First-principles data

Task: estimate the ωB97M-V//r²SCAN+rVV10 result for (cyclopentadienyl)trimethoxohafnium adsorbed on a full inhibitor layer of (dimethylamino)trimethylsilane (bound by SiMe3(NMe2) + H* → SiC3H9* + C2H7N; 2.5 per nm²) on a-HfO₂ (6.7 OH/nm²) (1.19 nm² cell) (remark: not checked against measurements; one patch of a glass that a learned potential made).
Answer: molecular ΔE_ads (negative for binding) -1.02 eV

Q: What does transition-state theory on r²SCAN+rVV10 give for the reaction RuCpEt(CO)2 → Ru(C5H5)(CO)2* + Et* (RuCpEt(CO)2 = dicarbonyl(cyclopentadienyl)(ethyl)ruthenium) at a full inhibitor layer of aniline (bound by aniline → C6H6N* + ½ H2; 4.5 per nm²) on pristine (100) surface of TiN (1.78 nm² cell, gas at 10 Pa) (remark: not checked against measurements; from a constrained structure, not a true saddle; the inhibitors move aside, over an unknown barrier; with estimated vibrations)?
A: The log10 of the pre-exponential factor for the reaction from the adsorbed state in s⁻¹ at 250 °C is 13.7 and the log10 of the first-order rate constant for reaction of the adsorbed species, in s⁻¹, at 250 °C is -27.8.

Q: What does rev-vdW-DF2//r²SCAN+rVV10 give for the reaction O-H* + Mn(iPr-amd)2 → O-Mn(iPr-amd)* + HiPr-amd (Mn(iPr-amd)2 = bis(N,N'-diisopropylacetamidinato)manganese) on a-SiO₂ (4.1 OH/nm²) (1.45 nm² cell) (remark: not checked against measurements; one patch of a glass that a learned potential made; the slab has a lower form)?
A: The reaction energy from the separated reactants to the adsorbed products is -2.09 eV, the reaction energy to the fully separated products, referenced to the separated reactants is -0.42 eV, the ΔE_rxn (separated reactants → separated products, surface annealed) is -0.63 eV and the energy of desorption of the volatile product is 1.67 eV.